{"compound": "β-tin germanium", "method": "PET-MAD-S 1.6 (machine-learned potential)", "Voigt–Reuss–Hill shear modulus [GPa]": 36.24, "Young's modulus (Voigt–Reuss–Hill average) [GPa]": 93.54, "energy relative to the P43212 phase [meV/atom]": 167.8, "polycrystalline Poisson's ratio ν (Hill average)": 0.290, "speed of sound (longitudinal, polycrystalline) [km/s]": 4.363, "polycrystalline transverse sound velocity [km/s]": 2.371, "observed": "Ge (Fd-3m): shear modulus 54.5 GPa (isotropic aggregate from single-crystal elastic constants), Poisson's ratio 0.28, longitudinal speed of sound 5.41 km/s; Ge (cubic, Fd-3m): Young's modulus 130.3 GPa (298 K), transverse speed of sound 3.2 km/s"}
{"compound": "Ga1 In1 Sb2", "space_group": "#156", "method": "PET-OMAD-S (machine-learned potential)", "Voigt–Reuss–Hill shear modulus [GPa]": 21.16, "Young's modulus (Voigt–Reuss–Hill average) [GPa]": 54.67, "c11 [GPa]": 71.48, "c12 [GPa]": 31.98, "c13 [GPa]": 24.28, "c33 [GPa]": 89.90}
{"compound": "sphalerite-type cadmium selenide", "method": "r2SCAN", "Voigt–Reuss–Hill shear modulus [GPa]": 15.31, "Young's modulus (Voigt–Reuss–Hill average) [GPa]": 41.84, "c11 [GPa]": 63.47, "c12 [GPa]": 46.46, "c44 [GPa]": 22.68, "observed": "CdSe (F-43m): Young's modulus 53 GPa (film, on GaSb (211)B substrate, nanoindentation); CdSe (P63mc): shear modulus 15.3 GPa"}
{"compound": "Ta4CN2", "space_group": "I4/mmm", "method": "PET-MAD-S 1.6 (machine-learned potential)", "Voigt–Reuss–Hill shear modulus [GPa]": 107.9, "Young's modulus (Voigt–Reuss–Hill average) [GPa]": 282.2, "c11 [GPa]": 484.0, "c12 [GPa]": 123.0, "c13 [GPa]": 130.9, "c33 [GPa]": 467.8}
{"compound": "CoNi4Si10", "space_group": "Immm", "method": "PET-OMat-S (machine-learned potential)", "Voigt–Reuss–Hill shear modulus [GPa]": 44.99, "Young's modulus (Voigt–Reuss–Hill average) [GPa]": 122.2}
{"compound": "Mg1 O6 Sn2 Zn1", "space_group": "#146", "method": "rigid-ion Morse (force field)", "Voigt–Reuss–Hill shear modulus [GPa]": 64.35, "Young's modulus (Voigt–Reuss–Hill average) [GPa]": 168.8, "c11 [GPa]": 288.2, "c12 [GPa]": 115.1, "c13 [GPa]": 81.43, "c33 [GPa]": 228.0}
{"compound": "boron nitride (BN)", "space_group": "#187", "method": "rev-vdW-DF2", "Voigt–Reuss–Hill shear modulus [GPa]": 95.69, "Young's modulus (Voigt–Reuss–Hill average) [GPa]": 233.3, "c11 [GPa]": 883.1, "c12 [GPa]": 197.1, "c13 [GPa]": -0.49, "observed": "BN (cubic, F-43m): shear modulus 409 GPa (isotropic average); BN (h-BN, P63/mmc): Young's modulus 84 GPa (ceramic, 298 K)"}
{"compound": "C3 Nb1 Ta1 V1", "space_group": "#156", "method": "MACE-MPA-0 (machine-learned potential)", "Voigt–Reuss–Hill shear modulus [GPa]": 189.3, "Young's modulus (Voigt–Reuss–Hill average) [GPa]": 473.6, "c11 [GPa]": 565.1, "c12 [GPa]": 178.9, "c13 [GPa]": 215.7, "c33 [GPa]": 502.1}